Q: What does hybrid DFT (HSE06) give for V3HfO8 (No. 71) (remark: doubtful: the cell and its end members may not have kept one structure)?
A: The mixing enthalpy with respect to P42/mnm VO2 and P42/mnm HfO2 is 2.203 meV atom⁻¹.